Computed values

| crystal | system | theory | S 3p contribution to the hole orbital after ionisation without geometry relaxation [%] | H 1s contribution to the hole orbital after ionisation without geometry relaxation [%] | RMS radius of the orbital vacated by vertical ionization [Å] |
|---|---|---|---|---|---|
| gaseous MgCl(SMe) | name: chloro(methanethiolato)magnesium | ωB97M-V//ωB97X-D3(BJ) | 92 | 5 | 1.4 |